DFT results

| crystal | symmetry | method | result |
|---|---|---|---|
| FeMoV6 | Cmmm, no. 65 | r²SCAN | site-projected magnetic moment of Mo -0.15 μB; site-projected magnetic moment of Fe -1.62 μB |
| EuNi2 | Fd-3m, no. 227 | r²SCAN | site-projected magnetic moment of Eu 6.81 μB; site-projected magnetic moment of Ni -0.29 μB |
| Y2FeGa6 | Fm-3m | r²SCAN | site-projected magnetic moment of Fe 2.37 μB |
| K4O5Pa | P-1, no. 2 | r²SCAN | site-projected magnetic moment of Pa 0.06 μB |
| double perovskite IrO6Sr2Y | P21/c, no. 14 | r²SCAN | site-projected magnetic moment of Ir 0.86 μB |
| RbLiVCl6 | P312 | r²SCAN+U+rVV10 | site-projected magnetic moment of V 1.00 μB |
| K3Li2CdF9 | P-3m1 | r²SCAN | site-projected magnetic moment of Cd 0.29 μB |
| FeGa3Ni12 | P4/mmm, no. 123 | r²SCAN | site-projected magnetic moment of Fe 3.20 μB |